Calculations on the (10-1) surface of ZrSe3 [P2_1/m] (outermost layer a half layer of Se, subsurface Zr, a half layer of Se and Se) with r2SCAN+rVV10 yield an average surface stress (fxx + fyy)/2 (positive in tension) of 0.2 N/m.